Computed values

## IrLaSi3 in I4mm, No. 107
PBE results
ρ × λ parallel to the c axis: 18.81 10⁻¹⁶ Ω m²

## Ni2KSe2 in I4/mmm, No. 139
PBEsol results
ρ × λ parallel to the c axis: 29.55 10⁻¹⁶ Ω m²

## YNi2B2C (yttrium nickel borocarbide) in I4/mmm, No. 139, pressurized to 6 GPa
PBE results
ρ × λ parallel to the c axis: 12.70 10⁻¹⁶ Ω m²

## In3CuCo in P3m1, No. 156
PBE results
ρ × λ parallel to the c axis: 25.89 10⁻¹⁶ Ω m²